Task: estimate the ωB97X-D3(BJ) result for the gas-phase reaction Hf(CH3)2Cp2 + SiH(OSiH3)3 → Hf(Si(OSiH3)3)(CH3)2Cp + CpH (second reactant: a molecular model of a hydride; surface modeled: silica).
Answer: Δ‡S at 298 K and 1 bar (singlet PES, referenced to separated reactants) -233.0 J/(mol K) and ZPE correction to the singlet barrier height measured from the isolated reactants 12.8 kJ/mol

Q: What does ωB97X-D3(BJ) give for the gas-phase protolysis SiCl(CH3)3 + N2H4 → Si(CH3)3(NHNH2) + HCl?
A: The Δ‡S at 298 K and 1 bar (singlet PES, referenced to separated reactants) is -172.2 J/(mol K) and the ZPE correction to the singlet barrier height measured from the isolated reactants is 10.8 kJ/mol.

Q: What does ωB97X-D3(BJ) give for the gas-phase silylation Cu(P(CH3)3)(acac) + SiH4 → Cu(P(CH3)3)(SiH3) + Hacac (Hacac: acetylacetone (enol), acac: acetylacetonate)?
A: The Δ‡S at 298 K and 1 bar (singlet PES, referenced to separated reactants) is -140.5 J/(mol K) and the ZPE correction to the singlet barrier height measured from the isolated reactants is -4.4 kJ/mol.

Task: estimate the ωB97X-D3(BJ) result for the protolytic elimination of HCl from RuCl4 + CH3OH to form Ru(CH3O)Cl3 in the gas phase (remark: a ground state's spin is unsure).
Answer: Δ‡S at 298 K and 1 bar (singlet PES, referenced to separated reactants) -153.8 J/(mol K) and ZPE correction to the singlet barrier height measured from the isolated reactants -7.6 kJ/mol